crystal; symmetry; case; theory; remark; result
Ru (ruthenium metal); #194; interstitial boron atom at an I₂-type stacking fault on (0001); r2SCAN meta-GGA; not checked against measurements; defect–fault interaction energy at the energetically preferred fault site, negative if attractive -1.614 eV
GaN (gallium(III) nitride); #186; O_N at the (0001) extrinsic stacking fault, net charge +1 e; HSE06 on r2SCAN geometries; not checked against measurements; "dopant segregation energy at the site closest to the fault plane, taken from the side of the polar fault with the lower dopant energy, negative values meaning segregation is favored 0.181 eV; dopant segregation energy at the most favorable site near the fault, taken from the side of the polar fault with the lower dopant energy, negative values meaning segregation is favored -0.006 eV"